First-principles data

Pt8Al (space group I4/mmm), -3% uniaxial strain along [001] | LDA | calculated energy band gap: 0.00 eV
orthorhombic CTe2 (space group Pbcn, orthorhombic) | DD-PBE0 | calculated energy band gap: 1.86 eV
tetragonal NbRu5NiAl5 (space group I-4m2, tetragonal) | HSE06 | calculated energy band gap: 0.00 eV
orthorhombic ordered La2Ni2GeAs0.5P0.5 (space group Imm2, orthorhombic) | vdW-DF3-opt1 | calculated energy band gap: 0.00 eV
SbInF6 (space group R-3), -1.5% biaxial strain in the (0001) plane | sX-LDA | calculated energy band gap: 4.32 eV
tetragonal Rb2CdGeSe4 (space group I-4, tetragonal), shear strain of +1.5% between the [100] and [001] directions | HSE06 | calculated energy band gap: 2.50 eV
trigonal Ti3SSe2Te3 (space group P3m1, trigonal) | HSE06 | calculated energy band gap: 0.00 eV
trigonal Hf2TaS2Se4 (space group P3m1, trigonal), +0.8% uniaxial deformation along [0001] | r²SCAN+rVV10 | calculated energy band gap: 0.00 eV
rhombohedral Hf6NO (space group R-3, rhombohedral), pressure: 6 GPa | TM | calculated energy band gap: 0.00 eV
orthorhombic Ti3Sn, shear strain of +1.12% between the [100] and [010] directions | BEEF-vdW | calculated energy band gap: 0.00 eV
ilmenite CdSnO3, uniaxially strained by +2.4% along [1-100], zero transverse strain | GW (G₀W₀@HSE06) | calculated energy band gap: 2.88 eV [measured: unstrained CdSnO3 (ilmenite, R-3): band gap 3.07 eV]
trigonal InAl5P2As4 (space group P3m1, trigonal), under biaxial strain of -1.5% in the (0001) plane | DD-PBE0 | calculated energy band gap: 1.08 eV
hexagonal LiSr2AgP2 (space group P-6m2, hexagonal) | HSE06 | calculated energy band gap: 1.28 eV
monoclinic Y2In4O9 (space group Cm, monoclinic), under biaxial strain of -1% in the (001) plane | SOGGA | calculated energy band gap: 1.61 eV
cubic Li3GaN2 (space group Ia-3, cubic), under biaxial strain of -3% in the (110) plane | HSE06 | calculated energy band gap: 3.67 eV [measured: unstrained Li3GaN2 (Ia-3): optical gap 4.15 eV (optical absorbance)]
cubic Cu3BiS4 (space group P-43m, cubic) | r2SCAN | calculated energy band gap: 0.00 eV
tetragonal PdAuIn4 (space group P4/mmm, tetragonal) | HSE12s+SOC | calculated energy band gap: 0.00 eV
trigonal Mg6Pt2Ag (space group P-3m1, trigonal) | HSE06 | calculated energy band gap: 0.00 eV
orthorhombic Ca2CoZn2 (space group Immm, orthorhombic), at the lattice parameters of Ca2PdZn2 | PBEsol | calculated energy band gap: 0.00 eV
hexagonal ScBr2I (space group P6_3/mmc, hexagonal), at the lattice parameters of GaBr2I | r2SCAN | calculated energy band gap: 0.00 eV
orthorhombic TiVB2 (space group Amm2, orthorhombic) | r2SCAN | calculated energy band gap: 0.00 eV
cubic TaAgCu4 (space group F-43m, cubic) | HSE06 | calculated energy band gap: 0.00 eV
Hf6CoSe2 (space group P-62m), +1.6% uniaxial strain along [1-100] | HSE06 | calculated energy band gap: 0.00 eV
La3SnN2 (space group I4/mmm), on the lattice of La3SnO2 | HSE12 | calculated energy band gap: 0.00 eV
trigonal Bi2CN2O2 (space group P-3m1, trigonal) | HSE06 | calculated energy band gap: 2.99 eV
rhombohedral Mg4Cd3Se5Te2 (space group R3m, rhombohedral) | HSE06 | calculated energy band gap: 0.00 eV
rhombohedral MoSbF6 (space group R-3, rhombohedral) | PBEsol | calculated energy band gap: 1.42 eV
rhombohedral Ca2NiPdO6 (space group R3, rhombohedral) | ωB97X | calculated energy band gap: 7.80 eV
Au6InSb (space group Pmm2), +3% uniaxial strain along [100] | HISS+SOC | calculated energy band gap: 0.00 eV
tetragonal NiPdSi2 (space group P4mm, tetragonal) | LDA | calculated energy band gap: 0.00 eV
Ba2BiSbO6 (space group R-3) | DD-PBE0 | calculated energy band gap: 3.16 eV
Y2RePt3Si4 (space group P-4m2) | LDA+SOC | calculated energy band gap: 0.00 eV